Calculated properties

Crystal, Space group, Functional, Remark, Result
Σ11 (113)[1-10] symmetric tilt grain boundary in bcc Nb, -, DFT-r2SCAN, -, smallest distance between two Nb atoms 2.55 Å
hexagonal Nb5N6, P63/mcm, rev-vdW-DF2, -, d_min(Nb-Nb) 2.932 Å; d_min(N-N) 2.653 Å; minimum N-Nb distance 2.140 Å
Nb2P, Pmma, rev-vdW-DF2, -, d_min(Nb-Nb) 2.821 Å; minimum Nb-P distance 2.459 Å
Nb4O5, P42/nmc, rev-vdW-DF2, open d shells are described poorly without a U, d_min(Nb-Nb) 2.723 Å; minimum Nb-O distance 2.085 Å; d_min(O-O) 2.507 Å